Simulation summary

With r²SCAN, we obtain for Si: the Si(001) surface with 2 F and 2 O added, structure 9c992d a relative energy (starting structure = 0) of -1.37 eV.